Computed values

When the reaction cyclo[C(CH2CH3)(SiCl2)CHCHCHCH]* → cyclo[C(CH2CH3)(SiCl)CHCHCHCH]* + Cl* on Ni/Si-terminated NiSi(010) (axes b < a < c) is calculated with r2SCAN+rVV10//rev-vdW-DF2 (remark: the same calculation in rev-vdW-DF2 missed its lab check; the saddle has no imaginary mode on a rigid slab), the activation energy (Ea) relative to the adsorbed reactant state is 0.36 eV. When an ordered monolayer of the thiol C4H10S (R-SH → RS* + ½ H2, R = butyl) on bare Al(111) surface (grafting density 4.15 molecules/nm², 2 per simulation cell) is calculated with rev-vdW-DF2 (remark: not checked against measurements), the work function of the bare surface is 4.23 eV. When interstitial H paired with the B vacancy in BN (space group F-43m) (charge -1, C1 but nearly C3v symmetry, local vibrational mode: the highest of 2, mainly a stretch of N-H) is calculated with r2SCAN meta-GGA, the mode kinetic energy fraction on the defect H is 0.93, the normalized kinetic energy distribution (KED) weight in the mode for a neighboring N atom 1.04 Å away from the defect's H is 0.06 and the tilt of the defect H atom's oscillation direction away from ⟨111⟩ is 1 degrees. When the cleavage of HN(CH3)2* into N(CH3)2* and H* on Al/Cu-terminated η2-CuAl(001) (setting with b shortest and a longest) is calculated with RPBE//rev-vdW-DF2 (remark: not checked against measurements), the reaction energy at infinite separation of the adsorbed species is 0.12 eV.